Calculated properties

Q: What does r²SCAN+rVV10 give for Rb2MnI5Br (I4mm)?
A: The density of states within about 0.2 eV of the Fermi energy is 0.327 states/eV per atom, the spin polarisation in the vicinity of the Fermi level is 35.18 % and the largest local spin magnetic moment μ_spin is 3.657 μB.

Task: estimate the DFT-PBEsol result for CaHfCu2 (P4/mmm).
Answer: (ρλ)_avg over directions 13.62 10⁻¹⁶ Ω m², in-plane ρ_0 × λ (⊥ c) 10.48 10⁻¹⁶ Ω m², ρ_0λ along c 33.94 10⁻¹⁶ Ω m², ν_H 0.294, longitudinal wave velocity of the polycrystalline aggregate 4.007 km s⁻¹ and v_t (polycrystal) 2.163 km s⁻¹

Task: estimate the LDA (VWN) result for Mg2YSi2 (I4/mmm).
Answer: density of states within about 0.2 eV of the Fermi energy 0.422 states/eV per atom

Task: estimate the DFT-PBEsol result for Sn3Si (Pmma) (remark: without LO-TO splitting).
Answer: top zone-centre optical mode 318 cm⁻¹

Task: estimate the DFT-r2SCAN result for Zr2PtAl3 (Cmmm) (remark: without LO-TO splitting).
Answer: top zone-centre optical mode 320 cm⁻¹

Q: What does GAM give for Y3Zn2Ga (P4/mmm)?
A: The mean atomic volume is 23 Å3/atom.

Task: estimate the r²SCAN+D3(BJ) result for PbS2 (R-3m) (on the lattice of SnS2) (remark: without LO-TO splitting).
Answer: top zone-centre optical mode 313 cm⁻¹

Task: estimate the DFT-r2SCAN result for ThNF (R-3m) ((0001) in-plane biaxial strain of +0.75%).
Answer: lowest ω_opt(Γ) (< 0 if imaginary) 98.37 cm⁻¹